Computed values

When a stack of 6 MoS$_2$ monolayers in AbA/BcB/AbA/BcB/CaC/BcB order from the bottom (stacking listed bottom to top, anions in uppercase) is calculated with rev-vdW-DF2 with spin-orbit coupling (remark: not checked against measurements), the layer-projected weight of the valence band maximum (VBM) on layer 6 from the bottom is 9 %, the conduction-band minimum (CBM) located 0.56 of the way from Γ to K, measured from the upper-surface vacuum level is -4.629 eV, the proportion of the conduction-band-edge state localised in layer 1 from the bottom is 10 %, the proportion of the conduction-band-edge state localised in layer 2 from the bottom is 22 %, the proportion of the conduction-band-edge state localised in layer 3 from the bottom is 38 % and the proportion of the conduction-band-edge state localised in layer 4 from the bottom is 21 %. When a WSe$_2$ stack of 6 layers with layer stacking AbA BcB CaC AbA CaC AbA, sites lettered from the bottom (stacking listed bottom to top, anions in uppercase) is calculated with r2SCAN+rVV10 (remark: not checked against measurements), the layer-projected weight of the valence band maximum (VBM) on layer 6 from the bottom is 5 %, the conduction-band minimum (CBM) located 0.56 of the way from Γ to K, measured from the upper-surface vacuum level is -3.882 eV, the proportion of the conduction-band-edge state localised in layer 1 from the bottom is 20 %, the proportion of the conduction-band-edge state localised in layer 2 from the bottom is 34 %, the proportion of the conduction-band-edge state localised in layer 3 from the bottom is 25 % and the proportion of the conduction-band-edge state localised in layer 4 from the bottom is 12 %.